Calculated properties

* CuSnO2 (space group I4mm): DFT-PBE theoretical density 5.535 g/cm³, nearest-neighbor distance averaged over all atoms 2.072 angstrom, lattice constant a 3.866 angstrom, length of lattice vector c 8.603 angstrom